Computed values

We ran r²SCAN on cobalt gallium germanide (Co3GaGe2) (P6/mmm, no. 191) and found that its ΔEf is -0.12 eV atom⁻¹. We ran r²SCAN on hafnium tungsten nitride (HfW4N5) (R-3m, no. 166) and found that its ΔEf is -0.29 eV atom⁻¹. When barium magnesium vanadium fluoride (BaMgVF6) (P312, no. 149) is calculated with r²SCAN+U, the ΔEf is -3.66 eV atom⁻¹. We ran r²SCAN+rVV10 on GeW2S6 (P-6m2) and found that its ΔEf is -0.54 eV atom⁻¹. We ran r²SCAN+D4 on Hg3 Sb2 Se3 (R3m, no. 160) and found that its ΔEf is -0.11 eV atom⁻¹. We ran r²SCAN+rVV10 on bismuth molybdenum oxide (BiMo2O7) (P21/m, no. 11) and found that its ΔEf is -1.97 eV atom⁻¹. When Mn3Cu2Be11 (Pm-3m) is calculated with r²SCAN, the ΔEf is -0.04 eV atom⁻¹. When molybdenum beryllium carbide (Mo2Be6C5) (R-3m, no. 166) is calculated with r²SCAN, the ΔEf is -0.25 eV atom⁻¹. When titanium cobalt zinc antimonide (TiCoZnSb2) (Pm, no. 6) is calculated with r²SCAN+rVV10, the ΔEf is -0.36 eV atom⁻¹. When barium aluminum rhodium oxide (BaAlRhO4) (P4/nmm, no. 129) is calculated with r²SCAN, the ΔEf is -2.29 eV atom⁻¹. When Ag1 F3 Ge1 (P3, no. 143) is calculated with r²SCAN+rVV10, the ΔEf is -1.94 eV atom⁻¹. When ruthenium niobium oxide (RuNb3O10) (I4/mmm, no. 139) is calculated with r²SCAN, the ΔEf is -2.37 eV atom⁻¹. We ran r²SCAN on magnesium manganese scandium nitride (Mg3MnScN4) (C2/m, no. 12) and found that its ΔEf is -1.03 eV atom⁻¹. When Y3TiO6 (P1) is calculated with r²SCAN+U, the ΔEf is -3.69 eV atom⁻¹. When magnesium aluminum oxide (Mg2Al2O5) (Cm, no. 8) is calculated with r²SCAN, the ΔEf is -3.15 eV atom⁻¹. When Al2 O6 Si1 Zn1 (P-31m, no. 162) is calculated with r²SCAN, the ΔEf is -2.73 eV atom⁻¹. We ran GGA-PBEsol on the Au-In-Sn compound AuIn2Sn (R-3m, no. 166) and found that its ΔEf is -0.13 eV atom⁻¹. We ran r²SCAN+rVV10 on silver gallium niobium sulfide (AgGaNb2S5) (P21/m, no. 11) and found that its ΔEf is -0.75 eV atom⁻¹. When Ag2HfTiO5 (P1) is calculated with r²SCAN, the ΔEf is -2.38 eV atom⁻¹. We ran r²SCAN on yttrium ruthenium oxide (Y2RuO6) (Pbca, no. 61) and found that its ΔEf is -2.61 eV atom⁻¹. We ran r²SCAN+rVV10 on copper tantalum selenide (Cu2Ta2Se5) (R-3m, no. 166) and found that its ΔEf is -0.52 eV atom⁻¹. When PtHfIrO6 (Pmn21) is calculated with r²SCAN, the ΔEf is -1.75 eV atom⁻¹. We ran r²SCAN on dysprosium manganese silicide (Dy3Mn2Si3) (Cmcm, no. 63) and found that its ΔEf is -0.75 eV atom⁻¹. When Co1 F4 Se2 Y2 (Cm, no. 8) is calculated with r²SCAN+rVV10, the ΔEf is -3.13 eV atom⁻¹. When platinum tin vanadium selenide (Pt2SnVSe6) (P63/mcm, no. 193) is calculated with r²SCAN+rVV10, the ΔEf is -0.43 eV atom⁻¹. We ran r²SCAN+rVV10 on Sb2 Se5 W1 (P1, no. 1) and found that its ΔEf is -0.37 eV atom⁻¹. When copper silver phosphide (Cu5AgP2) (P-4, no. 81) is calculated with r²SCAN+rVV10, the ΔEf is -0.02 eV atom⁻¹. We ran r²SCAN on Sc3Co2Al (Fd-3m) and found that its ΔEf is -0.30 eV atom⁻¹. When La8CoPd7As8 (P-6m2) (no spin) is calculated with r²SCAN, the ΔEf is -1.33 eV atom⁻¹. When Al2ZrN3 (P3m1) is calculated with r²SCAN, the ΔEf is -1.71 eV atom⁻¹. We ran r²SCAN+rVV10 on Er1 O5 Sb1 Zr1 (P4mm, no. 99) and found that its ΔEf is -2.84 eV atom⁻¹. We ran r²SCAN on YAl2Si2 (P-3m1) and found that its ΔEf is -0.41 eV atom⁻¹.